{"compound": "Si(CH₂NH₂)(OH)₂-OSiH₃ + F⁻ Si-O bond-cleavage step in water, on a cluster model of a low-κ film or silane monolayer", "system": "3 additional explicit waters, etchant concentration 1 mol/L, associative mechanism, alternative to the lowest-energy path located", "method": "ωB97M-V/SMD//B3LYP-D4", "remark": "this method missed its lab check", "Gibbs free energy of activation ΔG‡ at 25 °C for the greatest climb from the reactants or any previously reached minimum [kJ mol⁻¹]": 60.3}
{"compound": "aqueous oxidation of the Si-C bond in Si(OH)F₂-CH₂SiH₃, a cluster model of SiC or SiCO, by the HO₂⁻ anion", "system": "3 additional explicit water molecules, 1 M etchant, stepwise oxidation", "method": "PBE0-D3(BJ)/SMD//B3LYP-D4", "remark": "this method missed its lab check; B3LYP-D4 and ωB97M-V disagree, so the saddle may be misplaced", "Gibbs energy of activation at 25 °C taken as the largest increase from the reactants or any preceding minimum on or off the reaction path [kJ mol⁻¹]": 98.5, "log10(k_Eyring/s⁻¹) per bond at 25 °C with 1 mol/L etchant": -4.5}
{"compound": "the aqueous cleavage of the Si-O bond of Si(CH2CH2CF3)(CH3)2-OSiH3 (a cluster model of a silylated oxide or low-k film) by H3PO4", "system": "3 further explicit waters, etchant at 1 mol/L, direct path with no adduct", "method": "LC-ωPBE-D3(BJ)/SMD//B3LYP-D4", "remark": "this method missed its lab check", "Gibbs free energy of activation ΔG‡ at 25 °C for the greatest climb from the reactants or any previously reached minimum [kJ mol⁻¹]": 104.4, "log10(k_Eyring/s⁻¹) per bond at 25 °C with 1 mol/L etchant": -5.5}
{"compound": "H₃PO₄-assisted hydrolysis of the Ge–Ge bond in the germanium cluster model GeH(GeH₃)(OH)-GeH₃ in aqueous solution", "system": "adduct-free direct pathway, 1 M etchant, 3 added explicit waters", "method": "ωB97M-V/SMD//B3LYP-D4", "remark": "this method missed its lab check; ωB97M-V's barriers for Ge and SiGe are far above those from measured etch rates", "Gibbs free energy of activation ΔG‡ at 25 °C for the greatest climb from the reactants or any previously reached minimum [kJ mol⁻¹]": 149.3, "log10(k_Eyring/s⁻¹) per bond at 25 °C with 1 mol/L etchant": -13.4, "log_10 of the second-order transition-state theory rate constant per bond in M⁻¹ s⁻¹ (25 °C, dilute limit)": -13.4}
{"compound": "aqueous cleavage of the Si-O bond of SiF-O at a corner of the cube Si8O12, whose other corners bear H (a cluster model of SiO2) by water (helped by H3PO4)", "system": "3 additional explicit water molecules, 1 M etchant, associative mechanism", "method": "ωB97M-V/SMD//B3LYP-D4", "remark": "this method missed its lab check", "Gibbs free energy of activation ΔG‡ at 25 °C for the greatest climb from the reactants or any previously reached minimum [kJ mol⁻¹]": 76.7, "log10(k_Eyring/s⁻¹) per bond at 25 °C with 1 mol/L etchant": -0.6, "log_10 of the second-order transition-state theory rate constant per bond in M⁻¹ s⁻¹ (25 °C, dilute limit)": -0.6}
{"compound": "aqueous SiF₃-N(CH₃)₂ + HF₂⁻ reaction (Si–N cleavage, SiCN cluster model)", "system": "3 additional explicit water molecules, 1 M etchant, associative mechanism", "method": "ωB97M-V/SMD//B3LYP-D4", "remark": "this method missed its lab check; ωB97M-V's Si-N barriers are far below those from measured etch rates", "Gibbs free energy of activation ΔG‡ at 25 °C for the greatest climb from the reactants or any previously reached minimum [kJ mol⁻¹]": 58.3, "log10(k_Eyring/s⁻¹) per bond at 25 °C with 1 mol/L etchant": 2.6}
{"compound": "OH⁻ attack on cluster-modeled low-k organosilicate (Si(CH₃)(OH)₂-OSiH₃) in water with Si-O bond rupture", "system": "4 additional explicit water molecules, 1 M etchant, associative mechanism", "method": "r2SCAN-D4/SMD//B3LYP-D4", "remark": "this method missed its lab check", "Gibbs free energy of activation ΔG‡ at 25 °C for the greatest climb from the reactants or any previously reached minimum [kJ mol⁻¹]": 65.5, "log10(k_Eyring/s⁻¹) per bond at 25 °C with 1 mol/L etchant": 1.3}
{"compound": "the aqueous oxidation of the Si-H bond of Si(SiH3)2(OH)-H (a cluster model of silicon) by H2O2 with F⁻", "system": "3 further explicit waters, etchant at 1 mol/L, its parts already together, an alternative to the lowest path found, multistep oxidation", "method": "PBE0-D3(BJ)/SMD//B3LYP-D4", "remark": "this method missed its lab check", "Gibbs free energy of activation ΔG‡ at 25 °C for the greatest climb from the reactants or any previously reached minimum [kJ mol⁻¹]": 85.7}